Computed values

When the gas-phase dissociative electron attachment e⁻ + SnMe3(tBu) → SnMe3⁻ + tBu is calculated with PBE0-D3(BJ)//ωB97X-D3(BJ) (remark: not checked against measurements), the 0 K thermochemical threshold energy is 0.94 eV. We ran r2SCAN on Si solute atom at the [001] symmetric tilt Σ5 (310) grain boundary in face-centred cubic Al (substituting on the most open Al site, one solute atom per 1.01 nm²) (remark: this method missed its lab check) and found that its solute segregation energy, referenced to a substitutional site in bulk Al (negative values favour segregation) is 0.04 eV. We ran RPBE//r2SCAN+rVV10 on the reaction SiCl2(g) → SiCl2* (addition to dangling bonds; the Si atom bridges the two sites) at two neighbouring atoms of a step's edge (bare C and bare C) on otherwise H-covered 4H-SiC(0001) with bilayer steps (2.62 nm² cell) (remark: not checked against measurements; other bonds change too) and found that its E(product) − E(separated reactants) is -1.68 eV. When the gas-phase dissociation Ga(CH2Ph)Cl2 → GaCl2 + CH2Ph is calculated with ωB97M-V//ωB97X-D3(BJ) (remark: not checked against measurements), the bond strength (BDE, 0 K) is 2.66 eV.